Calculated properties

When LaIrAs (I4₁md, No. 109) (structure optimized with r2SCAN) is calculated with PBEsol + Boltzmann transport with a constant mean free path (remark: not checked against measurements), the transverse orbital magnetoresistance Δρ/ρ (averaged over three axes, with field times mean free path at 100 T nm) is 1.7 %, the transverse orbital magnetoresistance Δρ/ρ (averaged over three axes, with field times mean free path at 1000 T nm) is 46 %, the longitudinal orbital magnetoresistance Δρ/ρ (averaged over three axes, with field times mean free path at 100 T nm) is 0.49 % and the longitudinal orbital magnetoresistance Δρ/ρ (averaged over three axes, with field times mean free path at 1000 T nm) is 9.8 %. When HfIrSn (P-62m) (r2SCAN structure) is calculated with PBEsol + Boltzmann transport with a constant mean free path (remark: not checked against measurements), the transverse orbital magnetoresistance Δρ/ρ (averaged over three axes, with field times mean free path at 100 T nm) is 0.77 %, the transverse orbital magnetoresistance Δρ/ρ (averaged over three axes, with field times mean free path at 1000 T nm) is 37 %, the longitudinal orbital magnetoresistance Δρ/ρ (averaged over three axes, with field times mean free path at 100 T nm) is 0.33 % and the longitudinal orbital magnetoresistance Δρ/ρ (averaged over three axes, with field times mean free path at 1000 T nm) is 9.2 %. We ran LAK + Boltzmann transport with a constant mean free path on Chevrel phase InMo₆Se₈ (R-3, No. 148) (structure optimized with r2SCAN) (remark: not checked against measurements) and found that its transverse orbital magnetoresistance Δρ/ρ (averaged over three axes, with field times mean free path at 100 T nm) is 2.2 %, its transverse orbital magnetoresistance Δρ/ρ (averaged over three axes, with field times mean free path at 1000 T nm) is 59 %, its longitudinal orbital magnetoresistance Δρ/ρ (averaged over three axes, with field times mean free path at 100 T nm) is 1.4 % and its longitudinal orbital magnetoresistance Δρ/ρ (averaged over three axes, with field times mean free path at 1000 T nm) is 37 %. We ran r²SCAN + Boltzmann transport with a constant mean free path on BaCuSb (P63/mmc) (r2SCAN structure) (remark: not checked against measurements; without dispersion, so weakly bound layers or chains may lie too far apart; its Fermi surface is small, so slight doping could change this greatly; it has a gap, or nearly one, in some functional, so may be no metal) and found that its transverse orbital magnetoresistance Δρ/ρ (averaged over three axes, with field times mean free path at 100 T nm) is 3.8 %, its transverse orbital magnetoresistance Δρ/ρ (averaged over three axes, with field times mean free path at 1000 T nm) is 250 %, its longitudinal orbital magnetoresistance Δρ/ρ (averaged over three axes, with field times mean free path at 100 T nm) is 0.12 % and its longitudinal orbital magnetoresistance Δρ/ρ (averaged over three axes, with field times mean free path at 1000 T nm) is 1.8 %. We ran HSE06 + Boltzmann transport with a constant mean free path on SrAlSi (P-6m2, No. 187) (structure optimized with r2SCAN) (remark: not checked against measurements) and found that its transverse orbital magnetoresistance Δρ/ρ (averaged over three axes, with field times mean free path at 100 T nm) is 0.48 %, its transverse orbital magnetoresistance Δρ/ρ (averaged over three axes, with field times mean free path at 1000 T nm) is 24 %, its longitudinal orbital magnetoresistance Δρ/ρ (averaged over three axes, with field times mean free path at 100 T nm) is 0.23 % and its longitudinal orbital magnetoresistance Δρ/ρ (averaged over three axes, with field times mean free path at 1000 T nm) is 12 %. When Lu₅Pb₃ (P6₃/mcm, No. 193) (structure optimized with r2SCAN) is calculated with HSE06 + Boltzmann transport with a constant mean free path (remark: not checked against measurements), the transverse orbital magnetoresistance Δρ/ρ (averaged over three axes, with field times mean free path at 100 T nm) is 2.9 %, the transverse orbital magnetoresistance Δρ/ρ (averaged over three axes, with field times mean free path at 1000 T nm) is 63 %, the longitudinal orbital magnetoresistance Δρ/ρ (averaged over three axes, with field times mean free path at 100 T nm) is 1.2 % and the longitudinal orbital magnetoresistance Δρ/ρ (averaged over three axes, with field times mean free path at 1000 T nm) is 22 %. When CaGa (Cmcm) (r2SCAN structure, axes a < c < b) is calculated with LAK + Boltzmann transport with a constant mean free path (remark: not checked against measurements; the lattice has imaginary phonons at 295 K in one or more functionals), the transverse orbital magnetoresistance Δρ/ρ (averaged over three axes, with field times mean free path at 100 T nm) is 0.71 %, the transverse orbital magnetoresistance Δρ/ρ (averaged over three axes, with field times mean free path at 1000 T nm) is 24 %, the longitudinal orbital magnetoresistance Δρ/ρ (averaged over three axes, with field times mean free path at 100 T nm) is 0.19 % and the longitudinal orbital magnetoresistance Δρ/ρ (averaged over three axes, with field times mean free path at 1000 T nm) is 5.2 %. When YNi₄Si (Cmmm, No. 65) (geometry optimized at the r²SCAN level, axis convention c < a < b) is calculated with r²SCAN + Boltzmann transport with a constant mean free path (remark: not checked against measurements), the transverse orbital magnetoresistance Δρ/ρ (averaged over three axes, with field times mean free path at 100 T nm) is 1.6 %, the transverse orbital magnetoresistance Δρ/ρ (averaged over three axes, with field times mean free path at 1000 T nm) is 45 %, the longitudinal orbital magnetoresistance Δρ/ρ (averaged over three axes, with field times mean free path at 100 T nm) is 0.91 % and the longitudinal orbital magnetoresistance Δρ/ρ (averaged over three axes, with field times mean free path at 1000 T nm) is 23 %.